Within DD-PBE0 on HSE06 geometries, Zn_Al in w-aluminium nitride (charge 0, spin 1/2, about C3v symmetry, nucleus: Al with 4 N at 1.85 to 1.91 Å, 3.76 Å from the atom with the most spin, mean of 6 alike) (remark: the isotropic part lacks core polarization) is found to have an isotropic hyperfine parameter a for ²⁷Al of -2.13 MHz and an axial part b of the aluminum-27 hyperfine interaction (A∥ = A_iso + 2b) of 0.28 MHz.
The F_O–Hf_Al complex in alpha-aluminium oxide (charge -1, spin 1/2, about C1 symmetry, nucleus: Al with 1 F at 1.76 Å and 5 O at 1.93 to 2.01 Å, 3.01 Å from the atom with the most spin) was studied in DD-PBE0 on HSE06 geometries (remark: the isotropic part lacks core polarization), where its isotropic hyperfine parameter a for ²⁷Al equals 65.3 MHz and its axial part b of the aluminum-27 hyperfine interaction (A∥ = A_iso + 2b) equals 6.01 MHz.